Computed values

PBEsol on HSE06 geometries gives S on O's site next to Ti on Hf's site in monoclinic HfO2 [P21/c] (charge -1, spin 1/2, on the O site with 3 Hf at a mean 2.08 Å, about C1 symmetry, nucleus: O with 1 Ti at 2.12 Å and 3 Hf at 2.14 to 2.25 Å, 2.12 Å from the atom with the most spin) a ¹⁷O isotropic hyperfine coupling constant of 2.73 MHz, an anisotropic ¹⁷O hyperfine coupling constant b (A∥ = a + 2b) of -2.07 MHz, an e²qQ/h for ¹⁷O of -0.71 MHz and a Voronoi atomic spin population ρ of 0.020 electrons.